Calculated properties

compound; system; method; remark; isotropic ²⁹Si hyperfine coupling a [MHz]; axial ²⁹Si hyperfine coupling b (A∥ = a + 2b) [MHz]
3C-silicon carbide; Ga incorporated on the Si sublattice, 3C polytype, charge 0, spin 1/2, about C3v symmetry, nucleus: Si with 4 C at 1.87 to 1.89 Å, 4.9 Å from the atom with the most spin, mean of 3 alike; r2SCAN on HSE06 geometries; the isotropic part lacks core polarization; 2.76; -1.74